DFT results

Ta2FeIr2NiZn2 (space group P-4m2), neutral Zn-on-Ta antisite, 32-atom cell, from the pure elements / PET-OMat-S (machine-learned potential) / formation energy 0.9 eV
Mn3Cr3Fe5Si5 (space group R3m, #160) / r²SCAN (remark: doubtful) / net magnetic moment 0.2 μB/atom
CdMgHg2S3Se (space group Pm, #6) / PET-OMat-S+D3(BJ) (machine-learned potential) / bulk modulus 55 GPa
MoSi7C8 (space group I-4m2), Bi substituting for Si (site 2 of 2), 1 in 14 / r²SCAN / lattice constant a 6.337 Å / lattice constant c 8.955 Å / mean distance from the doped site to its 4 nearest neighbours 2.176 Å / change in volume per atom 3.705 %
HfS (space group I4_1md, #109), (110) surface, thickness t = 11.9 Å / r²SCAN / mean distance to the nearest neighbour 2.557 Å / distance between the film's outermost nuclei 11.09 Å / shortest distance between two atoms 2.473 Å
Ti3Mo4RuN8 (space group Cm) / WC / density of states within about 0.4 eV of the Fermi level 0.368 states/eV per atom
Fe3Co (space group P4/nmm, #129), (100) surface, thickness t = 5.6 Å / HSE / net magnetic moment 2.8 μB/atom
CrSbSe (space group P2_13, #198), (001) surface, thickness t = 9.4 Å / PBEsol+DMFT / theoretical band gap 0.0 eV
RuPt2CuAl8 (space group P422), Co substituting for Pt (next to 8 Al and 2 Cu), 1 in 8 / GGA-PBEsol (remark: doubtful: the cells may differ in a second way, such as a distortion that only some of them made, so their differences needn't come from the stated change) / density of states within about 0.4 eV of the Fermi level 0.457 states/eV per atom
Mn3Co4Si (space group I4/mmm), Ni substituting for Mn (site 1 of 2), 1 in 12 / vdW-DF2 / density of states within about 0.4 eV of the Fermi level 0.705 states/eV per atom / spin polarisation near the Fermi level 48.33 % / net spin moment of the cell 49.1 μB / largest spin moment on one atom 2.805 μB
Ge7Si4C (space group Cm, #8), neutral Ge monovacancy (site 4 of 7), 36 atoms per supercell, pure elements as reference / PET-OMAD-S (machine-learned potential) / formation energy 3.0 eV
HfIr5Al4 (space group P4/mmm), (110) surface, 8.4 Å film / GGA-PBEsol / theoretical band gap 0.0 eV
Ti2Se5S (space group Pm) / HSE06+D3 / mean distance from S to its nearest neighbour 2.175 Å / mean distance from Se to its nearest neighbour 2.386 Å
TiV2C2 (space group R-3m) / HSE / density of states within about 0.2 eV of the Fermi level 0.239 states/eV per atom
Ta7NbN8 (space group P-6m2, #187) / OFR2 (remark: doubtful: it includes the strain energy of another functional's geometry) / energy of mixing from NbN and TaN in the P63/mmc structure -1.808 meV/atom
MoCo2Al (space group Fm-3m, #225), neutral antisite Al on the Co sublattice, 32-atom simulation cell / BEEF-vdW / density of states within about 0.4 eV of the Fermi level 0.805 states/eV per atom / spin polarisation near the Fermi level 22.98 % / net spin moment of the cell 23.39 μB / largest spin moment on one atom 1.435 μB
UCuSb2 (space group P4/nmm), (101) surface, 11.7 Å film / rVV10 / net magnetic moment 0.6 μB/atom
Hf4S5Te3 (space group Pm, #6) / rVV10 / density of states within about 0.4 eV of the Fermi level 0.153 states/eV per atom
ZrTi3Ni8 (space group Immm, #71) / EAM (force field) (remark: doubtful: it relaxed to a cell whose proportions differ from the given one's by over 8%) / transverse speed of sound in a polycrystal 2.306 km/s / elastic Debye temperature 327.3 K
Ba3Nb2TiO9 (space group P-3m1), neutral F interstitial, 30-atom cell / HSE / density of states within about 0.4 eV of the Fermi level 0.173 states/eV per atom
KTlTe2 (space group I4/mcm, #140), As at the Te position, site fraction 1/16 / optB86b-vdW / net spin moment of the cell 1 μB / largest spin moment on one atom 0.297 μB
KTlCl2 (space group R3m, #160), (11-20) surface, thickness t = 4.3 Å / GGA-PBEsol / surface energy 0.2 J/m2
Pb3Sn2SeTe4 (space group I4/mmm, #139), (110) surface, thickness t = 9.5 Å / LDA / surface energy 0.3 J/m2
Hf2TiPt2Ni2As4 (space group Pm, #6), Cu at the Ni position (9-fold site), site fraction 1/6 / GGA-PBEsol / substitution energy 0.9 eV